Calculated properties

Within DFT-HSE06, MnP-type IrSi (Pnma, No. 62) is found to have a total magnetic moment per atom of 0.07 μ_B/atom.